Simulation summary

Compound & Space group & System & Method & Remark & Result \\
\hline
solid Mn(C5H5)(C3F4)(CO)2 (C3F4 has SMILES FC(F)=C=C(F)F) & - & molecular crystal, space group P-1, 2 formula units per primitive cell & r2SCAN-D4//rev-vdW-DF2 & the same calculation in rev-vdW-DF2 missed its lab check on differences between like compounds & static sublimation energy (no vibrations) 91.6 kJ/mol; sublimation enthalpy at 298 K 86.2 kJ/mol; D4 dispersion part of the static sublimation energy 48.5 kJ/mol \\
quartz-type germanium dioxide & - & F–F complex (F_O–F_O), charge +1, spin 1/2, about C1 symmetry, nucleus: O with 2 Ge at 1.73 to 1.74 Å, 1.73 Å from the atom with the most spin & HSE06 hybrid DFT & this charge is never the stable one & net p spin on the atom (in its PAW sphere) 0.045 electrons \\
gaseous InMe(nPr) & - & name: methyl(propyl)indium & binary-encounter-Bethe (BEB) theory on G0W0 levels//ωB97X-D3(BJ) & not checked against measurements & total electron-impact ionization cross section at 50 eV 16.8 Å²; total electron-impact ionization cross section at 70 eV 17.5 Å²; total electron-impact ionization cross section at 100 eV 16.9 Å²; total electron-impact ionization cross section at 200 eV 13.4 Å²; total electron-impact ionization cross section at 500 eV 7.89 Å²; total electron-impact ionization cross section at 1000 eV 4.81 Å² \\
amorphous In-Ga-Zn oxide (In:Ga:Zn = 5:1:6) & - & O atom (bonded to 1 In and 3 Zn at 1.96 to 2.13 Å), defect-free, quenched sample 6 & LAK on r2SCAN geometries & such values missed their lab check; a learned potential made the glass & quadrupole coupling C_Q of ¹⁷O 2.37 MHz \\
Ni(C2H4)Cl(a) → NiCl(a) + C2H4(a) at the Al-terminated NiAl(100) surface & - & - & optB88-vdW//rev-vdW-DF2 & the same calculation in rev-vdW-DF2 missed its lab check & activation barrier from the adsorbed reactant 0.57 eV \\
free-standing (100) slab of polar orthorhombic (Pca21) Hf0.5Zr0.5O2 with 6 cation layers & - & polar axis c, Hf and Zr in alternate planes, 1×2 cell, bare, doped with 1 Ge for Hf per 51 Å² cell, dopants in the outermost cation layer at the face with the lower vacuum level before doping & r2SCAN+rVV10 & not checked against measurements; the doped film is only metastable & mean change on doping in the bond vectors of cation layer 1 (counted from the face with the higher vacuum level before doping) 0.01 Å; mean change on doping in the bond vectors of cation layer 2 (counted from the face with the higher vacuum level before doping) 0.01 Å; mean change on doping in the bond vectors of cation layer 3 (counted from the face with the higher vacuum level before doping) 0.02 Å; mean change on doping in the bond vectors of cation layer 4 (counted from the face with the higher vacuum level before doping) 0.04 Å; mean change on doping in the bond vectors of cation layer 5 (counted from the face with the higher vacuum level before doping) 0.16 Å; mean change on doping in the bond vectors of cation layer 6 (counted from the face with the higher vacuum level before doping) 0.22 Å \\
non-crystalline In-Zn oxide of metal composition In:Zn = 1:2 & - & Zn atom (bonded to 4 O; 3.74 Å from the defect) at an O vacancy (charge +2; the missing O was bonded to 2 In and 2 Zn; nearest metals Zn at 2.2 Å, In at 2.5 Å, In at 2.6 Å, Zn at 2.7 Å and Zn at 3.1 Å) & r2SCAN meta-GGA & not checked against measurements; a learned potential made the glass; without the cell's charged background, about 0.2 eV higher per unit of positive charge; with the core hole its sign may differ & initial-state Zn 1s binding-energy shift (relative to its element's mean in the defect-free film) 0.11 eV; initial-state Zn 1s binding-energy shift (relative to the same atom without the defect) -0.02 eV \\
Ir-doped stepped Mo(321) (one dopant atom on the Mo site 4.0 Å below the surface) & - & - & BEEF-vdW on rescaled rev-vdW-DF2 geometries & the same calculation in rev-vdW-DF2 missed its lab check on pure metals & substitution energy (Ir taken from solid Ir, Mo returned to solid Mo) 0.25 eV \\
the transition state for diffusion of H into the Rh(100) surface & - & the most weakly bound atom of an adsorbed layer of 10.4 H atoms/nm² (6 per cell), with the others left on the surface, between its most stable site on the surface and that up to 2.15 Å deep & rev-vdW-DF2 & the saddle leads to a state with another adatom moved & height of H above the clean surface's top atoms -1.07 Å; distance from H to the nearest Rh 1.64 Å; distance from H to the nearest other H of the layer 2.82 Å; Bader charge of H -0.07 e \\
orthorhombic Hf0.5Zr0.5O2 between TiN(111) electrodes & - & added Al atom (bonded to 3 O at 1.83 to 1.92 Å and 1 Ti at 2.88 Å; 2.8 Å into the orthorhombic Hf0.5Zr0.5O2 from the electrode's outer plane that the polarization points towards) at Al on Zr's site (2.8 Å into the orthorhombic Hf0.5Zr0.5O2 from the electrode's outer plane that the polarization points towards) in a stack & PBEsol ΔSCF on r2SCAN geometries & atoms' shifts narrowly missed their lab check; one small model of the interface; the stack's own moments are left out; a final state screened by an electron from the metal, up to 1 eV under the poorly screened one; the oxide's binding energies are probably too high & core-level Al 2p binding energy (from the Fermi level, calibrated to one measured line) 74.56 eV \\
the reaction AlCl3* → AlCl2* + Cl* on Al-terminated θ-CuAl2(001) precovered with 2.2 acac per nm² & - & 1.83 nm² cell, acac: acetylacetonate & rev-vdW-DF2 & this method missed its lab check on clean surfaces' barriers; the saddle has no imaginary mode on a rigid slab; the surface itself rearranges; counts from the reactant's rearranged layer; the top may be too high, as its layer is in a higher form than the reactant's; the clean surface's cell may differ in width & energy of the transition state less that on the clean surface, both relative to the gas 0.16 eV \\
clean (101)-oriented anatase-type TiO2 surface & - & surface Ti atom (bonded to 5 O, and to N of the adsorbate; 0.7 Å below the adsorbate-free surface's top heavy atom; one of 2 alike) beside intact adsorbed SiH(NMe2)3, coverage 0.86 per nm² & r2SCAN ΔSCF on r2SCAN+rVV10 geometries & its lab check passed, but had no case like this; at best metastable, as a reacted form is lower; less sure, as electrons probably drifted into a level that the hole pulls down; less sure for a transition metal in a compound & core-level Ti 2p3/2 binding-energy shift (relative to the substrate's own line) -0.10 eV; final-state (screening) part of the Ti 2p3/2 shift (relative to the substrate's own line) 0.02 eV \\
non-crystalline Ga-Zn oxide of metal composition Ga:Zn = 5:1 & - & Ga atom (bonded to 5 O; 3.54 Å from the defect) at interstitial H (charge +1; as a hydroxyl; nearest metals Ga at 2.4 Å, Ga at 2.4 Å, Ga at 2.8 Å, Zn at 2.9 Å and Ga at 3.0 Å) & r2SCAN meta-GGA & not checked against measurements; a learned potential made the glass; without the cell's charged background, about 0.2 eV higher per unit of positive charge; with the core hole its sign may differ & initial-state Ga 1s binding-energy shift (relative to its element's mean in the defect-free film) 0.25 eV; initial-state Ga 1s binding-energy shift (relative to the same atom without the defect) 0.09 eV \\
perovskite BaTiO3 with 1 Al for Ti and 1 Nb for Ti in 8 formula units & - & lowest arrangement found, stress-free, space group Cm, pseudocubic axes a ≤ b ≤ c & r2SCAN+rVV10 & not checked against measurements & lattice constant a 3.994 Å; lattice constant b 3.994 Å; lattice constant c 4.004 Å; volume per formula unit 63.85 Å³; mean bond angle at the anions that join octahedra 175.0 degrees; largest deviation of a cell angle from 90° 0.1 degrees \\
beta-silicon nitride & P6_3/m, #176 & Tc atom occupying a Si lattice site, charge -2, spin 1/2, about C1 symmetry, nucleus: N with 2 Si at 1.64 Å and 1 Tc at 2.05 Å, 2.05 Å from the atom with the most spin & PBEsol on HSE06 geometries & - & isotropic ¹⁴N hyperfine coupling a 0.06 MHz; axial ¹⁴N hyperfine coupling b (A∥ = a + 2b) 2.57 MHz; net spin on the atom (in its Voronoi cell) 0.059 electrons \\
non-crystalline In-Ga oxide of metal composition In:Ga = 1:5 & - & O atom (bonded to 1 In and 2 Ga; 3.04 Å from the defect) at interstitial H (charge +1; as a hydroxyl; nearest metals Ga at 2.4 Å, Ga at 2.6 Å, Ga at 2.9 Å, Ga at 2.9 Å and In at 3.1 Å) & r2SCAN meta-GGA & such values missed their lab check; a learned potential made the glass; includes a lasting rearrangement of the glass & quadrupole coupling C_Q of ¹⁷O 4.58 MHz; field-gradient asymmetry η 0.82 \\
amorphous InGaZnO4 with 6.9 OH per nm² & - & band of the In-O stretch of OH bonded to Al and In (mixed with the bend of OH bonded to Al and In; the lower in wavenumber of 2 such; one mode per cell) at the reacting site before the step O-H* + O-AlMe2* → (O)2AlMe* + CH4 (earlier: AlMe3 monomer binds at O-H and loses Me as CH4), 1.2 nm² cell & DFT (PBEsol) & not checked against measurements; one small patch, and a learned potential made the glass; less sure, as it couples to atoms that were held; rough, from few k-points & infrared intensity (per cell, summed over both in-plane directions) 65 km/mol \\
*CH3CH(CH3)O → *CH3CH(CH2)O + *H on the Si/Ti-terminated Ti5Si3(0001) facet & - & - & rev-vdW-DF2 & not checked against measurements; the program warned about an electronic state & reaction energy (each species adsorbed separately) -0.63 eV \\
amorphous Si2N2O with 1.7 × 10¹⁴ NH2/cm², 3.4 × 10¹⁴ OH/cm² and 3.4 × 10¹⁴ NH/cm² & - & etch step (*N)(*O)2SiF + HF(g) + NH3(g) → (*N)(*O)SiF2 + *OH + NH3(g) (HF breaking the Si-O back bond, with NH3 as the proton's relay), at the Si that starts bonded to F at 1.59, O at 1.62, O at 1.62 and N at 1.70 Å, whose 1.62 Å bond breaks, 1.18 nm² cell & HSE06-D3(BJ)//r2SCAN+rVV10 & r2SCAN+rVV10 missed its lab check on barriers; a higher saddle may lie on the way; a proton is already shared or passed in the adsorbed state; its edge-sharing tetrahedra may be unusually reactive; one patch of a glass that a learned potential made; one site of one small amorphous model; the saddle covers only a later part of the step; the surface is metastable, as it has a lower form & activation barrier (from the adsorbed state) 0.77 eV; overall barrier (largest rise from any state to a later one, desorption included) 1.30 eV \\
4H-silicon carbide & - & S–N complex (S_C–N_i), on the hexagonal site of C, net spin 1 μB at charge 0 and 0 μB at charge -1, in a metastable form at charge 0 & HSE06 hybrid DFT & one charge is never the lowest (negative U); such values missed their lab check & relaxation energy (charge 0, from the geometry of charge -1) 0.54 eV; Huang Rhys factor (charge 0, from the geometry of charge -1) 8.9; effective phonon energy (charge 0, along the 0/-1 configuration coordinate) 55 meV; relaxation energy (charge -1, from the geometry of charge 0) 0.68 eV; Huang Rhys factor (charge -1, from the geometry of charge 0) 10; effective phonon energy (charge -1, along the 0/-1 configuration coordinate) 62 meV \\
the reaction HfCpCl2* → HfCpCl* + Cl* on Si-terminated HfSi(210) (axes b < c < a) & - & - & harmonic transition-state theory on r2SCAN+rVV10//rev-vdW-DF2 & the same calculation in rev-vdW-DF2 missed its lab check on barriers & log10 of the forward rate constant in s⁻¹ (200 °C) 5.2; log10 of the forward rate constant in s⁻¹ (300 °C) 6.5; log10 of the forward rate constant in s⁻¹ (400 °C) 7.4 \\
V_N–H complex near the HfO2/GaN(0001) interface & - & 1.5 Å into the GaN from interface 1, the Ga face, (0001), of GaN against HfO2 & r2SCAN meta-GGA & one site in one model; shallow levels aren't counted; the passivant doesn't stay bonded at the defect; includes a wider rearrangement of the stack; its depth differs with its charge & stable charge with the Fermi level at the VBM of GaN 4 e; stable charge with the Fermi level at the CBM of GaN 0.00 e \\
diamond cubic Si & Fd-3m & Au on Si's site next to interstitial Fe, charge 0, spin 3/2, about Cs symmetry, nucleus: Si with 4 Si at 2.34 to 2.40 Å and 1 Fe at 2.61 Å, 2.61 Å from the atom with the most spin & HSE06 hybrid DFT & the isotropic part lacks core polarization & principal ²⁹Si hyperfine value (smallest in size) -6.21 MHz; principal ²⁹Si hyperfine value (middle in size) -7.49 MHz; principal ²⁹Si hyperfine value (largest in size) -8.43 MHz \\
AlN in the flat-layer P6_3/mmc-type hexagonal structure (planarity imposed), with Mg on 16.7% and Ti on 16.7% of cation sites & - & clamped to the wurtzite phase's (0001) plane at -1% biaxial strain, one quasi-random Al32Mg8Ti8N48 cell & r2SCAN+rVV10 & - & effective coordination number of N 3.6; mean bond length of N 1.848 Å \\